{"compound": "Co3Fe3Si2", "space_group": "R3m", "method": "r2SCAN+rVV10", "shear modulus [GPa]": 129, "Young's modulus of elasticity [GPa]": 329}
{"compound": "Hf4ScN4", "space_group": "I4/m", "method": "DFT (r2SCAN)", "shear modulus [GPa]": 139, "Young's modulus of elasticity [GPa]": 345}
{"compound": "MnP-type palladium monogermanide", "method": "DFT (r2SCAN)", "shear modulus [GPa]": 53, "Young's modulus of elasticity [GPa]": 141}
{"compound": "In9Ni2", "space_group": "P6/mmm", "method": "r2SCAN+rVV10", "shear modulus [GPa]": 32, "Young's modulus of elasticity [GPa]": 80}
{"compound": "ordered TiGe0.75Si0.25", "space_group": "P21/m", "method": "DFT-PBEsol", "shear modulus [GPa]": 86, "Young's modulus of elasticity [GPa]": 216}
{"compound": "Co23Rh24CdAs24", "space_group": "Pm", "method": "DFT (r2SCAN)", "shear modulus [GPa]": 55, "Young's modulus of elasticity [GPa]": 150}
{"compound": "YCaIO6", "space_group": "P-31c", "method": "DFT (r2SCAN)", "shear modulus [GPa]": 48, "Young's modulus of elasticity [GPa]": 122}
{"compound": "ordered In0.75Al0.25P", "space_group": "I-42m", "method": "r2SCAN+rVV10", "shear modulus [GPa]": 38, "Young's modulus of elasticity [GPa]": 97}
{"compound": "V3In12CuO28", "space_group": "Imm2", "method": "DFT (r2SCAN)", "shear modulus [GPa]": 75, "Young's modulus of elasticity [GPa]": 195}
{"compound": "NaAsS2", "space_group": "R-3", "method": "r2SCAN+rVV10", "shear modulus [GPa]": 12, "Young's modulus of elasticity [GPa]": 30}
{"compound": "NbNi12Sn3", "space_group": "P4/mmm", "method": "DFT (r2SCAN)", "shear modulus [GPa]": 92, "Young's modulus of elasticity [GPa]": 239}
{"compound": "SnAg5Mg2", "space_group": "Pbam", "method": "r2SCAN+rVV10", "shear modulus [GPa]": 23, "Young's modulus of elasticity [GPa]": 63}
{"compound": "MnNbSi", "space_group": "P-62m", "method": "DFT (r2SCAN)", "shear modulus [GPa]": 109, "Young's modulus of elasticity [GPa]": 266}
{"compound": "Pt5MgSb", "space_group": "P4/mmm", "method": "DFT (r2SCAN)", "shear modulus [GPa]": 74, "Young's modulus of elasticity [GPa]": 196}
{"compound": "Cu4La", "space_group": "I-4m2", "method": "DFT (r2SCAN)", "shear modulus [GPa]": 30, "Young's modulus of elasticity [GPa]": 82}
{"compound": "aluminium nitride", "method": "r2SCAN+rVV10", "shear modulus [GPa]": 132, "Young's modulus of elasticity [GPa]": 328, "measured": "shear modulus 131 GPa, Young's modulus 350 GPa (typical value)"}
{"compound": "Cd3Zn2TeSe4", "space_group": "Imm2", "method": "DFT (r2SCAN)", "shear modulus [GPa]": 19, "Young's modulus of elasticity [GPa]": 52}
{"compound": "HgCsHF6", "space_group": "Cm", "method": "DFT (r2SCAN)", "shear modulus [GPa]": 8, "Young's modulus of elasticity [GPa]": 20}
{"compound": "Ni5Na4O10", "space_group": "P-1", "method": "r2SCAN+U", "shear modulus [GPa]": 70, "Young's modulus of elasticity [GPa]": 176}
{"compound": "BiInS2", "space_group": "P21/m", "method": "r2SCAN+rVV10", "shear modulus [GPa]": 16, "Young's modulus of elasticity [GPa]": 43}
{"compound": "Fe4Ir3", "space_group": "C2/m", "method": "DFT (r2SCAN)", "shear modulus [GPa]": 85, "Young's modulus of elasticity [GPa]": 225}
{"compound": "CuAu-ordered In0.5Ga0.5P", "space_group": "P-4m2", "method": "r2SCAN+rVV10", "shear modulus [GPa]": 43, "Young's modulus of elasticity [GPa]": 110}
{"compound": "Sr2LiGe3", "space_group": "Pnnm", "method": "DFT (r2SCAN)", "shear modulus [GPa]": 30, "Young's modulus of elasticity [GPa]": 74}
{"compound": "Rb3Au3I8", "space_group": "C2/c", "method": "r2SCAN+rVV10", "shear modulus [GPa]": 5, "Young's modulus of elasticity [GPa]": 13}
{"compound": "Si2BAs", "space_group": "I-42d", "method": "DFT (r2SCAN)", "shear modulus [GPa]": 96, "Young's modulus of elasticity [GPa]": 224}
{"compound": "MoV15C8", "space_group": "Cm", "method": "DFT (r2SCAN)", "shear modulus [GPa]": 111, "Young's modulus of elasticity [GPa]": 288}
{"compound": "Cu2Ba2S3", "space_group": "C2/m", "method": "DFT (r2SCAN)", "shear modulus [GPa]": 19, "Young's modulus of elasticity [GPa]": 49}
{"compound": "Mg2ScTaO6", "space_group": "R3", "method": "DFT (r2SCAN)", "shear modulus [GPa]": 95, "Young's modulus of elasticity [GPa]": 240}
{"compound": "CuY2CsS4", "space_group": "Cmcm", "method": "r2SCAN+rVV10", "shear modulus [GPa]": 35, "Young's modulus of elasticity [GPa]": 88}
{"compound": "MnCoP", "space_group": "Pnma", "method": "DFT (r2SCAN)", "shear modulus [GPa]": 114, "Young's modulus of elasticity [GPa]": 281}
{"compound": "Ni4LaB", "space_group": "P6/mmm", "method": "r2SCAN+rVV10", "shear modulus [GPa]": 74, "Young's modulus of elasticity [GPa]": 193}
{"compound": "Sc6CN2", "space_group": "C2/m", "method": "DFT (r2SCAN)", "shear modulus [GPa]": 61, "Young's modulus of elasticity [GPa]": 152}